## hexagonal Cu3Sn2Sb [P6_3/mmc], (21-30)-oriented surface
r2SCAN+rVV10 results
surface energy: 0.95 J/m²

## half-Heusler HfIrSb, (331)-oriented surface
DFT-r2SCAN results
remark: may be polar
surface energy: 1.93 J/m²

## rhombohedral V6ReFe3 [R-3m], (10-14)-oriented surface
DFT-r2SCAN results
surface energy: 2.90 J/m²

## monoclinic Pb4HfSn2TeO13 [P2_1], (010)-oriented surface
DFT-r2SCAN results
surface energy: 1.08 J/m²